formula	symmetry	system	theory	remark	result
Cu2ZnSiSSe3	P1	neutral V_Se center (site 1 of 2), vs. pure elements, 40 atoms/cell	MACE-MPA-0 (machine-learned potential)	-	defect formation energy 2.5 eV
NbWMo (1 1 0)	I4mm	11.2 Å thin film	N12	doubtful: it includes the strain energy of another functional's geometry	surface energy per unit area 3.1 J m-2
Sc6As5Se	C2/m	-	PBEsol	-	volume per atom 20 Å³ per atom
TaNb3W5	Imm2	-	PET-OMat-S (machine-learned potential)	-	B0 235 GPa
Ni8Al	I4/mmm	(001) surface, 5.2 Å film	r2SCAN	-	calculated bandgap 0.0 eV
Nb7Mo	I4/mmm	(100) surface, 9.2 Å film	r2SCAN+D3(BJ)-ATM	-	near-Fermi-level density of states (DOS, window half-width ≈ 0.2 eV) 1.126 states/eV per atom
Rh5Si2Ge	Pbam	-	r2SCAN	-	ρ 9.794 g/cm³; average distance from each atom to its closest neighbor 2.382 Å; cell parameter a 5.391 Å; b 10.45 Å; c lattice constant 3.872 Å; Si–neighbour distance averaged over the 6 closest atoms 2.459 Å
Y5HfP6	C2/m	-	LDA	-	near-Fermi-level density of states (DOS, window half-width ≈ 0.4 eV) 0.179 states/eV per atom
Ga3AlSbAs3	Amm2	-	MACE-MPA-0 (machine-learned potential)	-	VRH shear modulus G 28.08 GPa; VRH Young's modulus 72.39 GPa; highest zone-center phonon frequency of the computed cell 333.6 1/cm; mixing enthalpy with respect to Amm2 Ga3AlSb4 and Amm2 Ga3AlAs4 32.47 meV per atom; Poisson's ratio (Voigt–Reuss–Hill average) 0.289; Vickers hardness HV from an empirical formula 4.239 GPa
H3GaNF3	C2	Al_Ga center, 1 out of 6	GW (G₀W₀@HSE06)	doubtful: the cells may differ in a second way, such as a distortion that only some of them made, so their differences needn't come from the stated change	calculated widest band gap in the vicinity of the Fermi level 10.41 eV; calculated electronic gap between occupied and empty levels 10.41 eV
Ti2RhC	R-3m	-	r2SCAN	-	volume per atom 13 Å³ per atom
Na2ZnGe2S6	Cc	-	r2SCAN	-	cell parameter a 7.306 Å; b 12.39 Å; c lattice constant 11.54 Å
Cs2Na4CuAgO4	Cmmm	-	DD-RSH-CAM	-	median energy of optical excitations 9.073 eV
YFeC	P42/mmc	neutral C vacancy, 24-atom cell	LDA	-	near-Fermi-level density of states (DOS, window half-width ≈ 0.4 eV) 0.951 states/eV per atom; spin polarization near EF -43.41 %; net spin magnetisation per cell 11.28 μ_B; largest local magnetic moment (spin contribution) 2.454 μ_B
MgLa2Cu3Zn4	P-4m2	neutral Cu vacancy (8-fold site), 30-atom cell	OFR2	doubtful: the cells may differ in a second way, such as a distortion that only some of them made, so their differences needn't come from the stated change	near-Fermi-level density of states (DOS, window half-width ≈ 0.4 eV) 0.703 states/eV per atom
Pd2B	Pnnm	Ti_Pd center, 1 out of 16	PBEsol	-	substitutional energy 0.3 eV